Calculated properties

Crystal, Functional, Remark, Dissociation energy at 0 K [eV]
dissociation of gaseous AuCl(NH3) into AuCl and NH3, B2GP-PLYP-D3(BJ)//ωB97X-D3(BJ), not checked against measurements, 2.03
the gas-phase dissociation PCl2(NCO) → PCl(NCO) + Cl, CCSD(T)//ωB97X-D3(BJ), not checked against measurements, 3.25
Cl atom loss from gaseous WOCl3 to form WOCl2, PBE0-D3(BJ)//ωB97X-D3(BJ), not checked against measurements; a ground state's spin is unsure, 3.78
reaction Cu(OH)(g) → Cu(g) + OH(g), CCSD(T)//ωB97X-D3(BJ), not checked against measurements, 3.24
gas-phase dissociation NbO(OMe)3 → NbO(OMe)2 + OCH3, B2GP-PLYP-D3(BJ)//ωB97X-D3(BJ), not checked against measurements, 4.69
gas-phase dissociation Si(NEt2)(OMe)3 → Si(OMe)3 + NEt2, ωB97M-V//ωB97X-D3(BJ), not checked against measurements, 4.43
Cl atom loss from gaseous GaCl(NH2)2 to form Ga(NH2)2, PBE0-D3(BJ)//ωB97X-D3(BJ), not checked against measurements, 4.51
I atom loss from gaseous YI3 to form YI2, r2SCAN-D4//ωB97X-D3(BJ), not checked against measurements, 3.93
the gas-phase dissociation ZnCl2(NH3) → ZnCl(NH3) + Cl, CCSD(T)//ωB97X-D3(BJ), not checked against measurements, 4.71
dissociation of gaseous TeH(SH) into TeH and SH, ωB97M-V//ωB97X-D3(BJ), not checked against measurements, 2.08
gas-phase dissociation i-Si4H10 → Si(SiH3)3 + H, r2SCAN-D4//ωB97X-D3(BJ), not checked against measurements, 3.39
gas-phase dissociation Te(SiMe3)F → TeF + SiMe3, r2SCAN-D4//ωB97X-D3(BJ), not checked against measurements, 2.72